First-principles data

a-InGaZnO (In:Ga:Zn = 2:1:2), Zn atom (bonded to 5 O; 2.83 Å from the defect) at two interstitial H from a split H2 (charge 0; as one H on metal and a hydroxyl; the metals nearest to either H are Zn at 1.6 Å, In at 2.7 Å, In at 2.8 Å, Zn at 2.8 Å and In at 3.1 Å)
functional: LAK on r2SCAN geometries
remark: such values missed their lab check; a learned potential made the glass
C_Q(⁶⁷Zn): 20.8 MHz

the reaction SiH2F2* → SiH2F* + F* on Ir(100)
functional: RPBE//rev-vdW-DF2
remark: it probably has a faster way to split; only an estimate, as no saddle converged; a reactant or product has no intact minimum
ETS relative to the gas-phase reactant: 0.30 eV

zinc blende GaN with Be on 4.17% of the cation sites and Ti on 4.17% of the cation sites, stress-free, one quasi-random Ga44Be2Ti2N48 cell
functional: LDA
remark: not checked against measurements
energy relative to the wurtzite phase: 18.5 meV per formula unit

o-phase Hf₀.₅Zr₀.₅O₂ MIM stack (TiN(111) electrodes, O excess of 5.6 atoms nm⁻²), Ti vacancy (2.3 Å into the electrode from the electrode's outer plane that the polarization points towards; nearest its centre are N at 2.2 Å, N at 2.2 Å and N at 2.2 Å) in a stack
functional: PBEsol on r2SCAN geometries
remark: atoms' shifts narrowly missed their lab check; one small model of the interface; the oxide has a head-to-head domain wall
defect-induced ΔEB(Ti 2p) (initial state, averaged over 4 atoms 3.0 Å from the defect center): 0.04 eV

a single Al adatom at a close-packed step of Pt(100)
functional: transition-state theory on RPBE with r2SCAN+rVV10's prefactor
remark: the same calculation in r2SCAN+rVV10 missed its lab check on barriers
edge-diffusion jump rate per path along the base of the step at 25 °C: 2.5 s⁻¹
edge-diffusion jump rate per path along the base of the step at 100 °C: 800 s⁻¹
edge-diffusion jump rate per path along the base of the step at 250 °C: 570000 s⁻¹
edge-diffusion jump rate per path along the base of the step at 400 °C: 2.2e+07 s⁻¹

SiO₂(101) (α-cristobalite, 4.9 single silanols/nm²), band of the antisymmetric Hf-Cl stretch of Cl bonded to Hf (one mode per cell) at the reacting site before the step O-HfCl3* + H2Se → O-HfCl2(SeH)* + HCl (earlier: HfCl4 binds at O-H and loses Cl as HCl), simulation cell of 1.6 nm²
functional: HSE06-D3(BJ)
mean bond length ⟨r⟩ of the stretching bonds: 2.362 angstrom

bare monoclinic HfO2(001), C atom (in C4H10AlO; bonded to 3 H and Al) of reacted AlMe2(OiPr) (split into C4H10AlO (on Hf and O) and CH3 (on Hf)), coverage 0.95 per nm²
functional: r2SCAN ΔSCF on r2SCAN+rVV10 geometries
remark: not checked against measurements; the surface is metastable, as it has a lower form; other products may be lower
ΔEB(C 1s) relative to gaseous Me2AlOiPr (reference C bound to 3 H and Al): -0.59 eV
initial-state part of the C 1s shift (relative to C bonded to 3 H and Al in gaseous AlMe2(OiPr)): 0.37 eV
screening contribution to the C 1s CLS vs. C bonded to 3 H and Al in gas-phase dimethylaluminum isopropoxide: -0.96 eV

gas-phase SiHCl₃ activation by RhH(CO)₃ through oxidative addition to yield RhH₂(SiCl₃)(CO)₃
functional: CCSD(T)//ωB97X-D3(BJ)
remark: the same calculation in ωB97M-V missed its lab check on transition metals' reaction enthalpies
reaction enthalpy ΔHr (298 K): -78.8 kJ/mol

equiatomic iron-cobalt (CoFe) [Pm3̄m], tensile loading in the [110] direction, uniaxial stress state
functional: GGA-PBEsol
remark: past the first instability in PBEsol
strain energy at 15% tensile strain: 179.0 meV atom⁻¹
strain energy at 17.5% tensile strain: 233.2 meV atom⁻¹
strain energy at 20% tensile strain: 290.7 meV atom⁻¹
strain energy at 22.5% tensile strain: 350.4 meV atom⁻¹
strain energy at 25% tensile strain: 411.4 meV atom⁻¹
strain energy at 27.5% tensile strain: 472.6 meV atom⁻¹

non-crystalline Ga₂O₃, O atom (bonded to 3 Ga; 3.35 Å from the defect) at an O vacancy holding one H (charge +1; as H on metal; the missing O was bonded to 3 Ga; nearest metals Ga at 1.9 Å, Ga at 2.0 Å, Ga at 2.4 Å, Ga at 2.8 Å and Ga at 3.6 Å)
functional: r²SCAN
remark: not checked against measurements; a learned potential made the glass; without the cell's charged background, about 0.2 eV higher per unit of positive charge; with the core hole its sign may differ
O 1s XPS binding energy shift (initial-state approximation) referenced to the mean of all O sites in the defect-free film: 0.58 eV
initial-state ΔBE(O 1s) vs. the same atom without the defect: 0.18 eV

Ge(100) 2×1 with both atoms of every dimer bearing one H, and Cl in place of 6.3 H per nm², cell area 1.28 nm²
functional: r2SCAN+rVV10
remark: this method missed its lab check on level shifts
vacuum level offset between the modified and unmodified surfaces (modified minus unmodified), referenced to the bulk-like region of the slab: 1.58 eV

hydroxylated α-Al₂O₃(0001) (5.1 terminal OH/nm², 5.1 bridging OH/nm²), N atom (in C6H8N, which has no bond to the surface; bonded to 3 H and C; donating 3 H bonds to O) of reacted aniline (turned into C6H8N (with H from the slab, with no bond to the surface)), at a coverage of 0.73/nm²
functional: HSE06 ΔSCF on r2SCAN+rVV10 geometries
remark: other products may be lower
N 1s BE (vs. E_vac of the adsorbate-free surface, one-point calibration to experiment): 406.99 eV